| Formula | Symmetry | Method | E_form [eV per atom] |
|---|---|---|---|
| CuLa2NiPd | P21/m | r2SCAN | -0.43 |
| LaY2ScAs4 | P2/m | r²SCAN+rVV10 | -1.72 |
| BaF6NaV | P312 | r²SCAN+U | -3.51 |
| Bi3La | I4/mmm | r²SCAN+rVV10 | -0.61 |
| Br5ClPu | Cm | r²SCAN+rVV10 | -1.10 |
| LiRh3Sn5 | Pbcm | r2SCAN | -0.47 |
| Fe5RuTi6 | Immm | r2SCAN | -0.32 |
| MgNi14Ta | P4/mmm | r2SCAN | -0.07 |
| CoHNaO7P2 | P1 | r²SCAN+U | -2.17 |
| Cu2Ni | Cm | r2SCAN | 0.04 |
| Nb3V8Mo | P3m1 | r2SCAN | -0.05 |
| BaPd2Al | Pmmn | r2SCAN | -0.77 |
| NbO4Ta | Cmmm | r2SCAN | -2.78 |
| Ir2Mg2Zn | P4/mbm | r2SCAN | -0.34 |
| B2MoO6 | C2 | r2SCAN | -2.26 |
| AsRaRbS4 | P21/m | r²SCAN+rVV10 | -1.22 |
| CuInO8W2 | C2/c | r2SCAN | -2.00 |
| B4Hf2Mn5 | Fmmm | r2SCAN | -0.36 |
| GaHf2Ru3 | P4/mmm | r2SCAN | -0.72 |
| BaScTe2 | R-3m | r²SCAN+rVV10 | -1.65 |
| NbRbSe3 | Cmc21 | r²SCAN+rVV10 | -1.12 |
| Cl2Cs2F4Ru | Fmmm | r2SCAN | -2.25 |
| K2PmS4Y | P2/m | r²SCAN+rVV10 | -2.18 |
| O4SeTl | R-3 | r2SCAN | -0.78 |